Ta (Im-3m) by optB88-vdW → average DOS within approximately ±0.2 eV of the Fermi level 1.384 states/eV per atom, average Fermi velocity 5.877 10⁵ m/s
Bi2TeSeS (C2/m) by PET-OMat-S+D3(BJ) (machine-learned potential) → ΔE$_f$ -0.38 eV atom⁻¹
Ga$_6$AlAsSb$_6$ (Imm2) by HSE06 hybrid DFT → ΔE$_f$ -0.28 eV atom⁻¹
ordered Ga$_{0.25}$Sc$_{0.75}$N (Imm2) by HSE12s → calculated E$_g$ (direct) 2.504 eV
Ti$_2$MnAu$_2$CoAl$_2$ (P-4m2) by r2SCAN meta-GGA (remark: doubtful) → calculated band gap E$_g$ 0.00 eV
Cu$_2$Te$_2$Se (C2/m) by r2SCAN meta-GGA → atomic volume 22.1 A^3/atom
ZnNi$_3$S$_4$ (P-43m) by MACE-MPA-0 (machine-learned potential) → atomic volume 17.5 A^3/atom
cubic perovskite BaNbO$_3$ (Pm-3m), (111)-plane biaxial strain: +1% by HSE06 hybrid DFT → calculated band gap E$_g$ 0.00 eV